Computed values

Formula, Symmetry, System, Method, Result
BaRh, "R3̄m, #166", -, r2SCAN+rVV10, monolayer thickness excluding van der Waals radii 3.93 Å; layer strain upon isolation from the bulk 1.1 %; layer-to-layer distance in the crystal 8.46 Å; closest atomic contact between neighboring layers 5.00 Å
monoclinic F₆Na₃V(101̄), -, "outermost layer F, subsurface F", r2SCAN+U, calculated surface band gap 1.42 eV